Task: estimate the PET-MAD-S 1.6 (machine-learned potential) result for rhombohedral NaYSeTe [R3m].
Answer: enthalpy of formation -1.8 eV per atom

Q: What does optPBE-vdW give for orthorhombic Ag<sub>2</sub>SnSSe<sub>2</sub> [Cmc2<sub>1</sub>]?
A: The enthalpy of formation is -0.2 eV per atom.

Task: estimate the r2SCAN+D3(BJ)-ATM result for TaSi [P-6m2].
Answer: cell volume per atom 16 Å3/atom

Task: estimate the r2SCAN meta-GGA result for monoclinic Rb<sub>4</sub>Au<sub>2</sub>HCl [P2/m].
Answer: cell volume per atom 37 Å3/atom

Q: What does DFT (PBEsol) give for orthorhombic SnHfSi<sub>2</sub>O<sub>8</sub> [Cmmm]?
A: The computed bandgap energy is 2.8 eV.

Q: What does PET-OMat-S (machine-learned potential) give for tetragonal AuInSb<sub>2</sub> [P4/mmm] (remark: without LO-TO splitting)?
A: The highest Γ-point phonon frequency is 111 1/cm.

Q: What does DFT (PBEsol) give for L12 titanium trialuminide [Pm-3m] (remark: without LO-TO splitting)?
A: The highest Γ-point phonon frequency is 352 1/cm.

Task: estimate the DFT (PBEsol) result for orthorhombic SnSi<sub>3</sub> [Pmmn] (-1.5% biaxial strain in the (010) plane) (remark: without LO-TO splitting).
Answer: highest Γ-point phonon frequency 496 1/cm

Task: estimate the PET-MAD-S 1.6 (machine-learned potential) result for Cd4Zn3S5Te2 [R3m] (at 1.5 GPa) (remark: without LO-TO splitting).
Answer: highest Γ-point phonon frequency 331 1/cm

Task: estimate the PET-OMat-S (machine-learned potential) result for In2Ga2AsP3 [R3m].
Answer: enthalpy of formation -0.2 eV per atom

Task: estimate the r2SCAN+rVV10 result for Mg3Sc3Cu2 [P-62m].
Answer: DOS within ~0.2 eV of E<sub>F</sub> 0.884 states/eV per atom

Q: What does PET-MAD-S 1.6 (machine-learned potential) give for K2SCl6 [C2/m]?
A: The incompressibility is 17 GPa.

Q: What does DD-PBE0 give for tetragonal Zn<sub>2</sub>STe [P-4m2]?
A: The computed lowest direct band-gap energy E<sub>dir</sub> is 1.784 eV.

Q: What does r2SCAN meta-GGA give for Al2CO [P-4m2] (+2% biaxial strain in the (001) plane) (remark: without LO-TO splitting)?
A: The highest Γ-point phonon frequency is 797 1/cm.

Q: What does DFT-LDA give for cubic Rb<sub>2</sub>PdH<sub>6</sub> [Fm-3m]?
A: The minimum optical phonon frequency ω<sub>min</sub> at the Γ point (imaginary modes negative) is 80.66 1/cm, the average high-frequency dielectric constant is 3.005, the n<sub>∞</sub> (orientational average) is 1.733 and the birefringence (n<sub>e</sub> − n<sub>o</sub>) is 0.000.

Task: estimate the PBEsol+DMFT result for Mn2CoZn [P4mm] (-1.5% biaxial strain in the (100) plane).
Answer: maximum long-time d-shell magnetic moment in the paramagnetic phase 3.458 μ_B and maximum short-time (τ = 0) d-shell moment 3.613 μ_B